Computed values

trigonal Ba3CeRe2N8 (P-3m1, No. 164) by DFT (r2SCAN) => formation energy from the elements -1.05 eV atom⁻¹